Simulation summary

amorphous InGaZnO4, Ga atom (bonded to 4 O; 3.62 Å from the defect) at interstitial H (charge -1; as H on metal; nearest metals In at 1.9 Å, In at 1.9 Å, Ga at 2.8 Å, Ga at 2.8 Å and Zn at 3.2 Å) by HSE06 on r2SCAN geometries (remark: such values missed their lab check; a learned potential made the glass; usually not the lowest form at this charge; includes a lasting rearrangement of the glass) -> quadrupole coupling C_Q of ⁷¹Ga -15.0 MHz